First-principles data

the second intermediate in the aqueous cleavage of the Si-Si bond of Si(SiH3)F2-SiH3 (a cluster model of silicon) by HF2⁻ (2 further explicit waters, etchant at 1 mol/L, associative path; at this point: with the bond broken and a new group on the center) was studied in B3LYP-D4/C-PCM, where its distance between the central Si and the leaving Si equals 4.118 Å.

the second transition state in the aqueous oxidation of the Si-Si bond of SiH2(OH)-SiH3 (a cluster model of silicon) by H2O2 with NH3 (3 further explicit waters, etchant at 1 mol/L, its parts already together, multistep oxidation; at this point: Si-O forms, Si-Si breaks, O-O breaks and H transfer) was studied in B3LYP-D4/C-PCM, where its distance between the central Si and the leaving Si equals 2.456 Å and its imaginary-mode frequency ν_i (magnitude) equals 313 cm^-1.

the third transition state in the aqueous cleavage of the Si-Si bond of SiH2(OH)-SiH3 (a cluster model of silicon) by NH2O⁻ (3 further explicit waters, etchant at 1 mol/L, associative path; at this point: H transfer) was studied in B3LYP-D4/C-PCM, where its distance between the central Si and the leaving Si equals 4.099 Å and its imaginary-mode frequency ν_i (magnitude) equals 991 cm^-1.

the second transition state (TS2) of Si–Si bond oxidation by H2O2 in water, SiH2(SiH3)–SiH3 cluster model of Si (4 further explicit waters, etchant at 1 mol/L, multistep oxidation; at this point: Si-O forms, Si-Si breaks and O-O breaks) was studied in B3LYP-D4/C-PCM, where its distance between the central Si and the leaving Si equals 2.418 Å, its imaginary-mode frequency ν_i (magnitude) equals 407 cm^-1, its Si-O distance (forming bond) equals 2.673 Å and its angle θ between the incipient bond and the bond to the leaving group (LG) equals 43 °.

the second intermediate of Si–Si bond scission in SiF3–SiH3 (Si cluster model) by aqueous NH2O⁻ (3 further explicit waters, etchant at 1 mol/L, associative path; at this point: adduct) was studied in B3LYP-D4/C-PCM, where its distance between the central Si and the leaving Si equals 2.396 Å.

Within B3LYP-D4/C-PCM, the second transition state in the aqueous cleavage of the Si-Si bond of SiF3-SiH2PH2 (a cluster model of phosphorus-doped silicon) by OH⁻ (3 further explicit waters, etchant at 1 mol/L, associative path; at this point: Si-Si breaks) is found to have a distance between the central Si and the leaving Si of 3.183 Å and an imaginary-mode frequency ν_i (magnitude) of 148 cm^-1.